{"formula": "W (110), bare", "case": "MoCl5 adsorbed on a full inhibitor layer of 1,2-ethanedithiol (bound by ethanedithiol → C2H4* + 2 S* + H2; 2.0 per nm²), 1.48 nm² cell", "xc": "r2SCAN+rVV10", "nearest-neighbor distance from the molecule's Mo to inhibitor S [angstrom]": 2.75, "elevation of the precursor's Mo above the highest non-hydrogen atom of the undisturbed layer [angstrom]": 2.5, "total Bader charge of the adsorbed molecule [e]": -0.66}